We ran DFT (r2SCAN) on ordered GaP0.6Sb0.4 (R3m) and found that its lattice constant a is 4.051 Å, its lattice constant c is 49.69 Å, its density is 4.833 g/cm³ and its mean distance to the nearest neighbour is 2.428 Å.
We ran DFT (r2SCAN) on Al2BaPo4 (I422) and found that its lattice constant a is 8.859 Å, its lattice constant c is 6.904 Å, its density is 6.296 g/cm³, its mean distance to the nearest neighbour is 2.878 Å and its mean distance from Al to its 4 nearest neighbours is 2.738 Å.